Simulation summary

Crystal & Space group & Theory & Volume [Å³ per atom] \\
\hline
ordered Hg0.8Zn0.2Se0.8Te0.2 & Imm2, No. 44 & optPBE-vdW & 31.0 \\